First-principles data

With r2SCAN+U, we obtain for Mn₆O₁₁F (C2, monoclinic) a Mn 3d PDOS at EF (states/eV/Mn atom) of 0.20, an O 2p PDOS at EF (states/eV/O atom) of 0.049 and a F 2p PDOS at EF (states/eV/F atom) of 0.038.
With r2SCAN+rVV10, we obtain for TlPrP₂S₇ (P2₁/c, monoclinic) a conduction-band effective mass of 2.40 m₀.
With r2SCAN, we obtain for La₆RuIr₂ (P2₁/c, monoclinic) a total DOS at the Fermi energy calculated with SOC of 0.84 per eV per atom and a cohesive energy including spin-orbit coupling of 5.17 eV per atom.
With r2SCAN, we obtain for MnCo₃Pt₄ (Pmma, orthorhombic) a volume magnetization μ0M of 1.18 T and a DOS spin polarization at EF of -25 %.